compound; space group; theory; valence spin splitting [meV]; valence spin splitting coefficient α [eV Å]; conduction spin splitting [meV]; conduction spin splitting coefficient α [eV Å]
C14H18F6N2O2; P-1; r²SCAN + spin-orbit coupling; 0.00; 0.00; 0.00; 0.00
USb2S6; C2/m; r²SCAN + spin-orbit coupling; 0.00; 0.00; 0.00; 0.00